Computed values

* single Pt adatom on Al(111) with both in-plane lattice constants reduced by 3%: r2SCAN+rVV10 energy change on exchange with a surface atom -0.949 eV
* Pd-doped Σ11 (332)[1-10] symmetric tilt grain boundary in fcc Cu, solute coverage of one atom per 1.20 nm²: r2SCAN (remark: only its sign was checked against measurements) Rice-Wang change in the work of separation per solute atom (negative if embrittling) (solute at its most stable site on either fracture surface) 0.08 eV, change in the work of separation per area (solute at its most stable site on either fracture surface) 0.01 J/m²
* clean (110) surface of tungsten, band of the C-O stretch of O bonded to C and two W (the higher in wavenumber of 2 such; one mode per cell) at the reacting site after the step Mo(CO)6 → Mo(CO)5* + CO*, lateral cell size 1.1 nm²: rev-vdW-DF2 (remark: the product may have lower forms) mean length of the stretching bonds 1.283 Å
* the reaction Ni(acac)2(g) + 23/2 O2(g) → Ni(s) + 10 CO2(g) + 7 H2O(g), acac: acetylacetonate: RPBE//rev-vdW-DF2 (remark: this method missed its lab check, putting depositions too far uphill) electronic reaction energy -46.96 eV, reaction free energy with each gas at 1 bar (200 °C) -49.61 eV, reaction free energy with each gas at 1 bar (300 °C) -50.19 eV, reaction free energy with each gas at 1 bar (400 °C) -50.77 eV
* (111) face of bare rhodium, ordered monolayer of the alkyne C20H38 (R-C≡CH → RCC* + ½ H2, R = octadecyl), molecules packed at 4.02 per nm², 1 to a cell: rev-vdW-DF2 number of gauche bonds in the tails 0 per cell, mean number of bonds to the surface 5 per molecule, mean bond length from the molecule's C to the surface's Rh 2.10 Å
* amorphous In-Zn-O with In:Zn = 5:1, O atom (bonded to 4 In; 3.15 Å from the defect) (the higher in coupling of 2 such) at an O vacancy (charge 0; the missing O was bonded to 3 In and 1 Zn; nearest metals In at 2.1 Å, Zn at 2.1 Å, In at 2.1 Å, In at 2.4 Å and In at 3.8 Å): LAK on r2SCAN geometries (remark: such values missed their lab check; a learned potential made the glass; it may ionize in a larger cell) quadrupole coupling C_Q of ¹⁷O 1.62 MHz
* m-HfO2, (C_{O}–Si_{Hf}) defect complex, O sublattice position coordinated by 4 Hf atoms, mean separation 2.20 Å, total spin magnetization 1 μB (charge state -1), 0 μB (charge state -2): DD-r2SCAN (remark: one charge is never the lowest (negative U); the host also self-traps holes; such values missed their lab check) vertical emission energy if radiative (hole capture at charge -2) 2.83 eV, vertical photoionization energy (hole release from charge -1) 5.05 eV
* C (Fd-3m), (As_{C}–C_{i}) defect complex, lowest-energy structure taken separately for each charge: DD-r2SCAN relaxation volume (charge 0) 20.8 Å³, slope of the formation energy with tensile biaxial strain in the (001) plane (charge 0, minimum over orientations) -1303 meV/%, slope of the formation energy with tensile biaxial strain in the (001) plane (charge 0, maximum over orientations) -654 meV/%, slope of the formation energy with tensile strain under uniaxial stress along [110] (charge 0, minimum over orientations) -711 meV/%, slope of the formation energy with tensile strain under uniaxial stress along [110] (charge 0, maximum over orientations) -267 meV/%
* a single Ti adatom at a B step (with a triangular microfacet) of Ru(0001): r2SCAN+rVV10 (remark: the program warned about an electronic state; the slab's magnetism may be an artefact) energy at the step's foot relative to the terrace -0.541 eV
* amorphous Ga-Zn-O with Ga:Zn = 1:2, O atom (bonded to 1 Ga and 2 Zn; 3.69 Å from the defect) at an O vacancy (charge +2; the missing O was bonded to 1 Ga and 2 Zn; nearest metals Zn at 1.7 Å, Ga at 2.6 Å, Zn at 3.1 Å, Zn at 3.2 Å and Ga at 3.3 Å): r2SCAN (remark: not checked against measurements; a learned potential made the glass; without the cell's charged background, about 0.2 eV higher per unit of positive charge; with the core hole its sign may differ) initial-state O 1s binding-energy shift (relative to its element's mean in the defect-free film) -0.39 eV, initial-state O 1s binding-energy shift (relative to the same atom without the defect) -0.51 eV
* thermal ALD of TiAl on Al-terminated γ-TiAl(110) from Ti(N(CH3)2)2Cl2, then AlCl3, then H2, doses: 10 Pa for 2 s then 100 Pa for 10 s then 100 Pa for 10 s, with 5 s purges: a mean-field microkinetic model on rev-vdW-DF2 (worse than guessing on published processes) (remark: this model missed its lab check; growth from the precursor alone may be false; the model has no sink for the precursor's carbon, so any that stays limits growth; saturation is unsure, as dense layers rebuild the surface; no growth of TiAl; that may be false, as this functional puts deposition too far uphill) net Al growth per cycle (200 °C) -0.0075 atoms/nm², net Ti growth per cycle (200 °C) -0.0080 atoms/nm²
* RuTi (Pm-3m), one N atom captured by the Ti monovacancy, N coordinated by 1 Ru and 4 Ti, one Ru displaced from its own site onto the Ti sublattice, vacancy formation energy included, N referenced to N2 gas and removed Ti to elemental Ti: RPBE on rescaled r2SCAN geometries (remark: not checked against measurements) solution energy (without zero-point energy) 3.19 eV, solution energy (with zero-point energy from r2SCAN) 3.22 eV